Q: What does r2SCAN give for the 12 O atoms (those within 4 Å of the defect) at interstitial H (charge -1; as H on metal; nearest metals Zn at 1.6 Å, Zn at 1.7 Å, Zn at 3.0 Å, Ga at 3.1 Å and Zn at 3.2 Å) in non-crystalline InGaZnO4 (remark: not checked against measurements; a learned potential made the glass; usually not the lowest form at this charge; without the cell's charged background, about 0.2 eV higher per unit of positive charge)?
A: The average initial-state O 1s BE shift vs. the same atoms in the defect-free cell is -0.15 eV.